[MACE-MPA-0+D3(BJ) (machine-learned potential)] GeSiN₂O [Cm, monoclinic], neutral silicon antisite on the germanium site (Si_Ge), 30-atom cell, from the pure elements: E_f = -2.74 eV
[AM05] Ga₂AlPAs₂ [Imm2, orthorhombic], neutral gallium antisite on the aluminum site (Ga_Al), 30-atom cell, from the pure elements (remark: doubtful: it includes the strain energy of another functional's geometry): E_f = 0.19 eV
[GGA-PBEsol] Zn₄SSeTe₂ [P4̄2m, tetragonal], neutral tellurium antisite on the sulfur site (Te_S), 32-atom cell, from the pure elements: E_f = 0.68 eV
[MACE-MPA-0+D3(BJ) (machine-learned potential)] GeSiO₄ [P4̄2₁m, tetragonal], neutral germanium vacancy (V_Ge), 24-atom cell, from the pure elements: E_f = 10.95 eV
[SevenNet-0 (machine-learned potential)] β-Si₃N₄, neutral silicon vacancy (V_Si), 28-atom cell, N-rich: E_f = 8.21 eV
[r²SCAN] Ti₄Cr₂CN [P3̄m1, trigonal], neutral nitrogen vacancy (V_N), 32-atom cell, from the pure elements (remark: doubtful: it includes the strain energy of another functional's geometry): E_f = 4.14 eV
[LAK] AlN, neutral oxygen at an interstitial site (Oᵢ), 36-atom cell, Al-rich (remark: doubtful: it includes the strain energy of another functional's geometry): E_f = 1.51 eV
[GGA-PBE] Cd₃SiO₅ [P4/nmm, tetragonal], neutral oxygen vacancy (V_O) (2-fold site), 36-atom cell, from the pure elements: E_f = 4.34 eV